Calculated properties

compound, space group, system, theory, remark, result
C-type Y₂O₃, -, "Ge_{Y}-Oᵢ associate, charge +1, C1 symmetry, local vibrational mode: the only one found about its light atoms, mainly a stretch of O-O", HSE06 at r²SCAN's lattice, "its lab check passed, but had no case like this", mode frequency (harmonic) 995 cm⁻¹
α-quartz SiO₂, -, "Al_{Si}-S_{O} associate, charge 0, spin 1/2, about C1 symmetry, nucleus: S with 1 Si at 2.12 Å and 1 Al at 2.33 Å, part of the defect and with the most spin", DD-PBE0 on HSE06 geometries, the isotropic part lacks core polarization, isotropic hyperfine parameter a for ³³S 27.4 MHz; uniaxial hyperfine constant (A∥ − a)/2 of sulfur-33 84.8 MHz
hydroxylated (001) face of monoclinic-phase ZrO₂ with bridge-bonded OH at an areal density of 7.5 nm⁻², -, "band of the O-H stretch of weakly hydrogen-bonded OH bonded to two Zr (2 modes per cell) at the reacting site after the step O-H* + HfCl4 → O-HfCl3* + HCl, cell area 1.1 nm²", r²SCAN+rVV10, such values missed their lab check in r2SCAN+rVV10; the product may have lower forms, lowest harmonic frequency in the band 3727 cm⁻¹; harmonic vibrational frequency of the band's highest mode 3734 cm⁻¹
SiH3SiH2SiH2 adsorbed on Si-terminated Mo3Si(110) precovered with 8.9 Si per nm², -, 1.35 nm² cell, rev-vdW-DF2, -, "adsorbate net charge from Bader charge analysis -0.23 e; work function change upon adsorption, ΔΦ -0.08 eV; highest-frequency harmonic mode of the adsorbate 2153 cm⁻¹"
a-InGaZnO (In:Ga:Zn = 1:2:1), -, "O atom (bonded to 3 Ga and 1 Zn; 2.72 Å from the defect) at an O vacancy holding two H (charge 0; as two H on metals; the missing O was bonded to 2 Ga and 1 Zn; nearest metals Ga at 1.7 Å, Zn at 2.6 Å, Ga at 2.6 Å, Ga at 3.1 Å and Ga at 3.1 Å)", LAK on r²SCAN geometries, such values missed their lab check; a learned potential made the glass; includes a lasting rearrangement of the glass, ¹⁷O QCC (C_Q) 3.86 MHz
V_O + S near the interface of m-HfO₂(001) on amorphous SiO₂, -, "within monoclinic HfO₂, 0.7 Å away from interface no. 1", DFT-HSE06, one site in one model; the passivant doesn't stay bonded at the defect; this method missed its lab check, isotropic 33S hyperfine parameter at the most spin-polarized atom in charge state +5 38.0 MHz
surface reaction Ir(cyclo[CCHCHCHCH])(CO)₂_ads → Ir(CO)₂_ads + cyclo[CCHCHCHCH]_ads on Ir(111), -, -, harmonic transition-state theory on optB88-vdW//rev-vdW-DF2, "the same calculation in rev-vdW-DF2 missed its lab check on barriers; an adsorbate's ring lies on the surface, and has nearly left its metal", log10(k_f/s⁻¹) at 200 °C 5.7; log10(k_f/s⁻¹) at 300 °C 7.1; log10(k_f/s⁻¹) at 400 °C 8.1
Al2SbAs, P-4m2, "Bi on Al's site, an ordered alloy", DD-RSH-CAM, a further charge may be stable; a charge may not be stable, maximum stable charge state 2 e
InP, -, "Si_{In}-V_{P} associate, charge-state-specific ground-state geometry", DFT-r2SCAN, the pair may not be bound, "(2+/1+) double donor level above the valence band 0.28 eV; shift per unit pressure of the (+2/+1) defect level measured from the valence band edge, E_T − E_V -118 meV/GPa; shift per unit pressure of the (+2/+1) trap depth measured from the conduction band edge, E_C − E_T 204 meV/GPa"
MoI₄* on CH₃-precovered Si-terminated t-MoSi₂(112) (6.5 CH₃ per nm²), -, surface cell area 1.24 nm², rev-vdW-DF2, this method missed its lab check on clean surfaces; the surface itself rearranges; the layer has a lower arrangement that the search missed; may include a further rebuilding of the surface, chemisorption or physisorption energy (negative if bound) -0.49 eV
transition state for diffusion of O into the Al-terminated γ-TiAl(110) surface, -, "indices of the four-atom cell, the most weakly bound atom of an adsorbed layer of 10.2 O atoms/nm² (7 per cell), with the others left on the surface, between its most stable site on the surface and that up to 2.15 Å deep", rev-vdW-DF2, the saddle leads to a state with another adatom moved, "lower transverse-mode frequency of oxygen in the rigid-lattice approximation 282 cm⁻¹; O vibrational frequency (higher of two transverse modes, frozen lattice) 505 cm⁻¹"
missing As atom with added H near the Al₂O₃-on-In-terminated-InAs(001) interface, -, "2.0 Å below interface 1 on the InAs side, top Al₂O₃/cation-terminated InAs(001) interface", DFT-HSE06, one site in one model; includes a wider rearrangement of the stack; the defect moves or rebonds away from this site; its depth differs with its charge; not checked against measurements, "binding energy of H relative to a free H atom (positive if bound), charge state +2 before and after binding 1.81 eV; binding energy of H relative to a free H atom (positive if bound), charge state 0 before and after binding 1.94 eV; binding energy of H relative to a free H atom (positive if bound), charge state -1 before and after binding 1.75 eV; energy cost of removing the bound H as a free atom with the Fermi energy at the valence band edge E_v of InAs 1.42 eV; energy cost of removing the bound H as a free atom with E_F at mid-gap of InAs 1.55 eV"
"splitting of Hf(CH₂)* into Hf* and CH₂* on Si-terminated HfSi(210), indexed with b < c < a", -, -, rev-vdW-DF2, this method puts whole depositions too far uphill, reaction energy with each species adsorbed separately 0.37 eV
amorphous In-Ga-Zn oxide (In:Ga:Zn = 3:1:1), -, "O atom (bonded to 3 In and 1 Zn; 3.08 Å from the defect) at an O vacancy with one H 2.1 Å away (charge -1; as H on metal; the missing O was bonded to 1 In and 3 Zn; the metals nearest to the vacant site are Zn at 1.6 Å, Zn at 1.9 Å, In at 2.0 Å, Zn at 2.7 Å and Zn at 3.3 Å)", LAK on r²SCAN geometries, "such values missed their lab check; a learned potential made the glass; it may ionize in a larger cell; metals trap two of the electrons, and in HSE06 such forms are almost never as stable as charge +1", ¹⁷O QCC (C_Q) -2.24 MHz
amorphous In-Ga-O with In:Ga = 2:1, -, "O atom (bonded to 2 In and 2 Ga at 1.92 to 2.52 Å), non-defective cell, melt-quench realization 6", LAK on r²SCAN geometries, such values missed their lab check; a learned potential made the glass, ¹⁷O QCC (C_Q) 2.86 MHz
RuSi, Pm-3m, "under a constant hydrostatic pressure of 4 GPa, in tension along [111], other stresses relaxed, stress and strain counted from the hydrostatic state", DFT-r2SCAN, past the first instability in r2SCAN, Ru-Si bond length (most elongated bond of this type) under a tensile strain of 10% 2.762 Å; Ru-Si bond length (most elongated bond of this type) under a tensile strain of 12.5% 2.825 Å; Ru-Si bond length (most elongated bond of this type) under a tensile strain of 15% 2.888 Å; Ru-Si bond length (most elongated bond of this type) under a tensile strain of 17.5% 2.951 Å; Ru-Si bond length (most elongated bond of this type) under a tensile strain of 20% 3.013 Å; Ru-Si bond length (most elongated bond of this type) under a tensile strain of 22.5% 3.076 Å
HfZrO₄, "Pc, monoclinic", "Al_{Hf}-W_{Hf} associate, polar orthorhombic phase, Hf and Zr in alternate (001) planes, charge 0, spin 1/2, about C1 symmetry, nucleus: Zr with 7 O at 2.06 to 2.27 Å, 3.39 Å from the atom with the most spin", PBEsol on HSE06 geometries, hardly checked against measurements for such a metal; the isotropic part is numerically unsure by about 3 MHz; the isotropic part lacks core polarization, isotropic component of the ⁹¹Zr hyperfine tensor -8.55 MHz
rutile TiO₂, "P4₂/mnm, tetragonal", "Al_{Ti}-Hᵢ associate, charge state -1, total spin 1/2, approximate point group C1", DFT-HSE06, -, total spin population on the Al atoms 0.00 electrons; total spin population on the H atoms 0.00 electrons; total spin population on the O atoms 0.05 electrons; total spin population on the Ti atoms 0.95 electrons
reactant complex of the gas-phase protolysis Rh(EtCp)(chd) + HCOOH → Rh(HCOO)(chd) + EtCpH, -, "singlet; EtCpH: 1-ethylcyclopentadiene, chd: 1,3-cyclohexadiene", ωB97M-V//ωB97X-D3(BJ), not checked against measurements, H − H(separated reactants) at 298 K -30.6 kJ/mol
bixbyite In₂O₃, "Ia3̄, cubic", "Mg_{In}-V_{In} associate, charge-state-specific ground-state geometry", DFT-HSE06, the supercell may bias an open shell's anisotropy; not checked against measurements, "(0/-1) charge transition level above the VBM at -1.5% hydrostatic volume change 1.535 eV; (0/-1) charge transition level above the VBM at +1.5% hydrostatic volume change 1.607 eV; thermodynamic transition level 0/-1 above the valence band edge for -2% biaxial strain on (001), in the most stable defect orientation 1.516 eV; thermodynamic transition level 0/-1 above the valence band edge for +2% biaxial strain on (001), in the most stable defect orientation 1.557 eV; CTL (0/-1) from the valence band edge at -1% strain, [110] uniaxial loading, most favourable orientation 1.509 eV; CTL (0/-1) from the valence band edge at +1% strain, [110] uniaxial loading, most favourable orientation 1.577 eV"
hexagonal ZrB₂, "P6/mmm, hexagonal", Hf_{Zr} center, PBEsol on r²SCAN geometries, not checked against measurements; may not be converged with the cell's size, heat of solution of hafnium (references: bulk Hf and bulk Zr) 0.01 eV
gaseous ZnEtF, -, name: ethylfluorozinc, binary-encounter-Bethe (BEB) theory on G0W0 levels//ωB97X-D3(BJ), not checked against measurements, total ionization cross section at an incident electron energy of 100 eV 9.86 Å²; total ionization cross section at an incident electron energy of 200 eV 8.58 Å²; total ionization cross section at an incident electron energy of 500 eV 5.59 Å²; total ionization cross section at an incident electron energy of 1000 eV 3.58 Å²
Zr(N(CH3)2)4 adsorbed on Al-terminated D023-ZrAl3(110), -, -, optB88-vdW//rev-vdW-DF2, the same calculation in rev-vdW-DF2 missed its lab check, "chemisorption or physisorption energy (negative if bound) -2.67 eV; formation energy referenced to solid Zr and gas-phase CH₄, NH₃ and H₂ 2.84 eV"
reaction Al(N(CH3)2)2(Cp)* → Al(N(CH3)2)2* + (Cp)* on Al/Cu-terminated η2-CuAl(001) (axes b < c < a), -, -, rev-vdW-DF2, "this method missed its lab check; an adsorbate's ring lies on the surface, and has nearly left its metal; the barrier may be too low, as DFT didn't follow the whole path", activation energy (E_a) relative to the adsorbed reactant state 0.81 eV
GaAs (F-43m) with Tl on 3.12% of the Ga sites (6.9×10²⁰ cm⁻³), -, "periodic array of neutral dopants, at the undoped r2SCAN lattice, no spin-orbit coupling", DFT-r2SCAN, not checked against measurements, "root-mean-square matrix element for electron scattering by dopants, multiplied by the cell volume, at wavevector transfer 0.96 Å⁻¹ and 0.42 eV from the band edge 12 eV Å³"
"missing oxygen atom in amorphous In-Si-Zn oxide with In, Si and Zn in the atomic ratio 3:1:2", -, averaged across sites, HISS + transition-state theory with r²SCAN prefactors, a learned potential made the glass; not checked against measurements; in r2SCAN it would probably ionise first at most sites; a larger cell would probably lower r2SCAN's barrier at most sites, "log₁₀ Γ_v (Γ_v in s⁻¹), minimum-barrier vacancy hop, charge 0, T = 100 °C -12.9; log₁₀ Γ_v (Γ_v in s⁻¹), minimum-barrier vacancy hop, charge 0, T = 250 °C -5.2; log₁₀ Γ_v (Γ_v in s⁻¹), minimum-barrier vacancy hop, charge 0, T = 400 °C -1.0"
4H-SiC, "P6₃mc, hexagonal", "Mg_{Si}-S_{C} associate, charge-state-specific ground-state geometry", DFT-HSE06, not checked against measurements, "minimum principal component of the elastic dipole tensor for q = 0 (positive = expansive) 15.4 eV; intermediate principal elastic dipole component, charge 0 (sign convention: positive = expansive) 26.0 eV; P_1 in the 0 charge state (elastic dipole principal values ordered P_1 ≥ P_2 ≥ P_3, positive for dilatation of the crystal) 26.0 eV"
"GaAs(001)-β2(2×4), clean", -, "reaction 2 Sb (top layer) → Sb2(g) + a dimer vacancy (desorption of a group V dimer) at the two atoms of one dimer (bare Sb and bare Sb), top-layer dimer, 2.55 nm² cell", HSE06-D3(BJ)//r²SCAN+rVV10, not checked against measurements, reaction energy to the separated products 4.37 eV
intermediate of the gas-phase silylation Pt(CH3)2(cod) + SiHCl3 → Pt(SiCl3)(CH3)(cod) + CH4, -, "singlet, whose only reacting bonds are the old Pt-C and the new Pt-Si; cod: 1,5-cyclooctadiene", ωB97X-D3(BJ), -, platinum–carbon distance for the bond that the reaction cleaves 2.08 Å; Mayer bond index of the Pt-C bond that the reaction cleaves 0.95; hydrogen–silicon distance for the bond that the reaction cleaves 2.64 Å; Mayer bond index of the H-Si bond that the reaction cleaves 0.07; distance between the Pt and Si atoms that become bonded in the reaction 2.27 Å; MBO(Pt–Si) for the bond formed during the reaction 0.89
"ZnEt2 adsorbed on zinc-blende ZnS(110), with one H2S for each top Zn, a third of them split into SH and H", -, "coverage 0.82 per nm², intact", ωB97M-V//r²SCAN+rVV10, not checked against measurements, "E_slab+ads − E_slab − E_ads,free -0.82 eV"
"aqueous hydrolysis of the Si-O bond joining Si(CH₂CH₂CF₃)(CH₃)₂ and OSiH₃ in a silylated-oxide or low-k-film cluster model, with water as the only reagent", -, "direct mechanism in pure water, no adduct, 3 extra explicit H2O, alternative to the lowest-energy path found", r²SCAN-D4/SMD//B3LYP-D4, this method missed its lab check, Δ‡G at 25 °C (greatest increase from the reactants or any preceding local minimum) 134.6 kJ/mol
hydroxylated (001) face of monoclinic-phase HfO₂ bearing 7.6 bridging OH groups per square nanometer, -, "O atom (bonded to C, and to Hf of the surface; accepting an H bond from O) of intact adsorbed hexafluoroacetylacetone (enol), 0.95 nm⁻² coverage", HSE06 ΔSCF on r²SCAN+rVV10 geometries, "not checked against measurements; at best metastable, as a reacted form is lower", ΔE_B(O 1s) vs. O bonded to C in gas-phase Hhfac -2.42 eV